Calculated properties

Task: estimate the rev-vdW-DF2 with HSE06 band edges result for an iridium-for-indium substitution (IrIn) in bixbyite In2O3 [Ia-3, No. 206] (8a site, 6-fold coordinated by O, average neighbour distance 2.18 Å, with elemental reservoirs) (remark: a lower state may be missing; not checked against measurements).
Answer: defect formation energy at mid-gap 1.64 eV and most stable charge state with the Fermi level at midgap 2 e

Q: What does rev-vdW-DF2 with HSE06 band edges give for copper at an interstitial site (Cu_{i}) in c-BN (chemical potentials referenced to the elemental phases) (remark: a lower state may be missing; not checked against measurements)?
A: The defect formation energy at mid-gap is 13.45 eV and the most stable charge state with the Fermi level at midgap is 1 e.

Q: What does rev-vdW-DF2 with HSE06 band edges give for Ca on Ge's site in zinc-blende GeSi [F-43m] (with the pure elements as reservoirs) (remark: not converged with the cell's size; not checked against measurements)?
A: The defect formation energy at mid-gap is 2.23 eV and the most stable charge state with the Fermi level at midgap is -1 e.

Task: estimate the r²SCAN with HSE06 band edges result for interstitial H in rutile TiO2 [P42/mnm] (with the pure elements as reservoirs) (remark: not checked against measurements).
Answer: defect formation energy at mid-gap -0.98 eV and most stable charge state with the Fermi level at midgap 1 e

Q: What does rev-vdW-DF2 with HSE06 band edges give for an indium-for-scandium substitution (InSc) in cubic Sc2O3 [Ia-3, No. 206] (8a site, 6-fold coordinated by O, average neighbour distance 2.12 Å, with elemental reservoirs) (remark: not checked against measurements)?
A: The defect formation energy at mid-gap is 5.38 eV and the most stable charge state with the Fermi level at midgap is 0.00 e.

Task: estimate the r²SCAN with HSE06 band edges result for a boron-for-zirconium substitution (BZr) in zirconium oxide (ZrO2) [P42/nmc, No. 137] (chemical potentials referenced to the elemental phases) (remark: not checked against measurements).
Answer: defect formation energy at mid-gap 6.02 eV and most stable charge state with the Fermi level at midgap -1 e

Task: estimate the rev-vdW-DF2 with HSE06 band edges result for oxygen at an interstitial site (O_{i}) in 4H-SiC (chemical potentials referenced to the elemental phases) (remark: a lower state may be missing; not checked against measurements).
Answer: defect formation energy at mid-gap 1.09 eV and most stable charge state with the Fermi level at midgap 0.00 e

Task: estimate the rev-vdW-DF2 with HSE06 band edges result for a lithium-for-aluminum substitution (LiAl) in CuAu-ordered Ga0.5Al0.5As [P-4m2, No. 115] (atomically ordered alloy, each species in equilibrium with its pure elemental phase) (remark: not checked against measurements).
Answer: defect formation energy at mid-gap 1.02 eV and most stable charge state with the Fermi level at midgap -2 e

Task: estimate the HSE06 result for a copper-for-gallium substitution (CuGa) in gallium arsenide (GaAs) (chemical potentials referenced to the elemental phases) (remark: not checked against measurements).
Answer: defect formation energy at mid-gap 1.69 eV, most stable charge state with the Fermi level at midgap -2 e, formation energy at the VBM for charge state 0 2.23 eV, formation energy at the VBM for charge state -1 2.43 eV and formation energy at the VBM for charge state -2 3.05 eV

Task: estimate the rev-vdW-DF2 with HSE06 band edges result for Al on In's site in zinc-blende InSb [F-43m] (with the pure elements as reservoirs) (remark: an unsure finite-size correction; not checked against measurements).
Answer: defect formation energy at mid-gap -0.25 eV and most stable charge state with the Fermi level at midgap 0.00 e

Q: What does rev-vdW-DF2 with HSE06 band edges give for a fluorine-for-sulfur substitution (FS) in 2H-WS2 [P63/mmc, No. 194] (chemical potentials referenced to the elemental phases) (remark: not checked against measurements)?
A: The defect formation energy at mid-gap is 0.02 eV and the most stable charge state with the Fermi level at midgap is 1 e.

Q: What does HSE06 give for a calcium-for-tin substitution (CaSn) in rutile SnO2 (chemical potentials referenced to the elemental phases) (remark: not checked against measurements)?
A: The defect formation energy at mid-gap is 1.78 eV, the most stable charge state with the Fermi level at midgap is -2 e, the formation energy at the VBM for charge state +1 is 2.08 eV, the formation energy at the VBM for charge state 0 is 2.69 eV, the formation energy at the VBM for charge state -1 is 3.55 eV and the formation energy at the VBM for charge state -2 is 4.64 eV.

Q: What does r²SCAN with HSE06 band edges give for a lanthanum-for-lithium substitution (LaLi) in ferroelectric LiTaO3 [R3c, No. 161] (chemical potentials referenced to the elemental phases) (remark: not checked against measurements)?
A: The defect formation energy at mid-gap is -3.41 eV and the most stable charge state with the Fermi level at midgap is 2 e.

Task: estimate the r²SCAN with HSE06 band edges result for Cu on Ti's site in tetragonal PbTiO3 [P4mm] (with the pure elements as reservoirs) (remark: not checked against measurements).
Answer: defect formation energy at mid-gap 7.80 eV and most stable charge state with the Fermi level at midgap -2 e

Q: What does HSE06 give for a sodium-for-aluminum substitution (NaAl) in aluminum arsenide (AlAs) (chemical potentials referenced to the elemental phases) (remark: not checked against measurements)?
A: The defect formation energy at mid-gap is 2.87 eV, the most stable charge state with the Fermi level at midgap is -2 e, the formation energy at the VBM for charge state +1 is 2.96 eV, the formation energy at the VBM for charge state 0 is 3.33 eV, the formation energy at the VBM for charge state -1 is 3.98 eV and the formation energy at the VBM for charge state -2 is 4.96 eV.

Q: What does HSE06 give for La on Hf's site in HfZrO4 [P21] (an ordered alloy, with the pure elements as reservoirs) (remark: a hybrid suits this metal reservoir poorly; not checked against measurements)?
A: The defect formation energy at mid-gap is 1.81 eV, the most stable charge state with the Fermi level at midgap is -1 e, the formation energy at the VBM for charge state +1 is 2.77 eV and the formation energy at the VBM for charge state -1 is 4.68 eV.

Q: What does HSE06 give for Ce on Mo's site in 2H-MoS2 [P63/mmc] (with the pure elements as reservoirs) (remark: a hybrid suits this metal reservoir poorly; not checked against measurements)?
A: The defect formation energy at mid-gap is 0.06 eV, the most stable charge state with the Fermi level at midgap is -2 e, the formation energy at the VBM for charge state -1 is 0.79 eV and the formation energy at the VBM for charge state -2 is 1.51 eV.

Q: What does HSE06 give for titanium at an interstitial site (Ti_{i}) in indium nitride (InN) (chemical potentials referenced to the elemental phases) (remark: an unsure finite-size correction; a lower state may be missing; a hybrid suits this metal reservoir poorly; not checked against measurements)?
A: The defect formation energy at mid-gap is -2.33 eV, the most stable charge state with the Fermi level at midgap is 4 e and the formation energy at the VBM for charge state +4 is -3.68 eV.

Task: estimate the rev-vdW-DF2 with HSE06 band edges result for interstitial Cu in MgAl2O4 spinel [Fd-3m] (with the pure elements as reservoirs) (remark: a lower state may be missing; not checked against measurements).
Answer: defect formation energy at mid-gap 4.76 eV and most stable charge state with the Fermi level at midgap 1 e

Q: What does rev-vdW-DF2 with HSE06 band edges give for carbon at an interstitial site (C_{i}) in monoclinic HfO2 (chemical potentials referenced to the elemental phases) (remark: a lower state may be missing; not checked against measurements)?
A: The defect formation energy at mid-gap is 4.62 eV and the most stable charge state with the Fermi level at midgap is 2 e.

Q: What does rev-vdW-DF2 with HSE06 band edges give for a sulfur-for-antimony substitution (SSb) in gallium antimonide (GaSb) (chemical potentials referenced to the elemental phases) (remark: an unsure finite-size correction; not checked against measurements)?
A: The defect formation energy at mid-gap is -0.18 eV and the most stable charge state with the Fermi level at midgap is 1 e.

Task: estimate the rev-vdW-DF2 with HSE06 band edges result for arsenic at an interstitial site (As_{i}) in ordered Sc0.125Al0.875N [Cm, No. 8] (atomically ordered alloy, each species in equilibrium with its pure elemental phase) (remark: a lower state may be missing; not checked against measurements).
Answer: defect formation energy at mid-gap 7.25 eV and most stable charge state with the Fermi level at midgap 0.00 e

Q: What does r²SCAN with HSE06 band edges give for an arsenic-for-tungsten substitution (AsW) in tungsten oxide (WO3) [P21/c, No. 14] (chemical potentials referenced to the elemental phases) (remark: not checked against measurements)?
A: The defect formation energy at mid-gap is 6.69 eV and the most stable charge state with the Fermi level at midgap is -1 e.

Task: estimate the rev-vdW-DF2 with HSE06 band edges result for a carbon-for-phosphorus substitution (CP) in indium phosphide (InP) (chemical potentials referenced to the elemental phases) (remark: not checked against measurements).
Answer: defect formation energy at mid-gap 2.75 eV and most stable charge state with the Fermi level at midgap -1 e

Q: What does rev-vdW-DF2 with HSE06 band edges give for an erbium-for-silicon substitution (ErSi) in α-Si3N4 (at the 6c position, 4 × N at ⟨d⟩ = 1.74 Å, Δμ = 0 for every species exchanged, relative to its elemental phase) (remark: not converged with the cell's size; the guest's 4f shell is frozen; not checked against measurements)?
A: The defect formation energy at mid-gap is 1.48 eV and the most stable charge state with the Fermi level at midgap is -1 e.

Task: estimate the rev-vdW-DF2 with HSE06 band edges result for chromium at an interstitial site (Cr_{i}) in rhombohedral Bi2Te3 [R-3m, No. 166] (chemical potentials referenced to the elemental phases) (remark: a lower state may be missing; not checked against measurements).
Answer: defect formation energy at mid-gap 0.89 eV and most stable charge state with the Fermi level at midgap 2 e

Task: estimate the HSE06 result for cobalt at an interstitial site (Co_{i}) in magnesium oxide (MgO) (chemical potentials referenced to the elemental phases) (remark: a lower state may be missing; a hybrid suits this metal reservoir poorly; not checked against measurements).
Answer: defect formation energy at mid-gap 6.91 eV, most stable charge state with the Fermi level at midgap 1 e, formation energy at the VBM for charge state +3 0.58 eV, formation energy at the VBM for charge state +2 0.99 eV, formation energy at the VBM for charge state +1 3.64 eV and formation energy at the VBM for charge state 0 8.67 eV

Q: What does r²SCAN+rVV10 with HSE06 band edges give for a gold-for-cadmium substitution (AuCd) in cadmium telluride (CdTe) (chemical potentials referenced to the elemental phases) (remark: not checked against measurements)?
A: The defect formation energy at mid-gap is 1.65 eV and the most stable charge state with the Fermi level at midgap is -1 e.

Task: estimate the rev-vdW-DF2 with HSE06 band edges result for a carbon-for-aluminum substitution (CAl) in aluminum antimonide (AlSb) (chemical potentials referenced to the elemental phases) (remark: not checked against measurements).
Answer: defect formation energy at mid-gap 4.35 eV and most stable charge state with the Fermi level at midgap 0.00 e

Task: estimate the HSE06 result for an iodine-for-tellurium substitution (ITe) in monoclinic As2Te3 (Wyckoff letter i, multiplicity 4, first shell of 3 As, mean neighbour distance 2.82 Å, atoms exchanged with the pure elements) (remark: a lower state may be missing; not checked against measurements).
Answer: defect formation energy at mid-gap 0.22 eV, most stable charge state with the Fermi level at midgap 1 e, formation energy at the VBM for charge state +1 -0.16 eV and formation energy at the VBM for charge state -1 0.71 eV

Task: estimate the r²SCAN+rVV10 with HSE06 band edges result for ruthenium at an interstitial site (Ru_{i}) in Te-I (chemical potentials referenced to the elemental phases) (remark: an unsure finite-size correction; a lower state may be missing; not checked against measurements).
Answer: defect formation energy at mid-gap 1.34 eV and most stable charge state with the Fermi level at midgap 1 e

Task: estimate the HSE06 result for a titanium-for-cadmium substitution (TiCd) in zinc-blende CdS [F-43m, No. 216] (chemical potentials referenced to the elemental phases) (remark: a hybrid suits this metal reservoir poorly; not checked against measurements).
Answer: defect formation energy at mid-gap -1.75 eV, most stable charge state with the Fermi level at midgap 1 e, formation energy at the VBM for charge state +2 -3.65 eV, formation energy at the VBM for charge state +1 -2.80 eV and formation energy at the VBM for charge state 0 -0.90 eV